[LDA] monoclinic Ni2CaB2 (C2/c): density of states N(E) averaged over approximately E_F ± 0.2 eV = 0.264 states/eV per atom
[HSE06] rhombohedral LaRbO2 (R-3m), in the KLaO2 lattice: calculated bandgap energy = 4.70 eV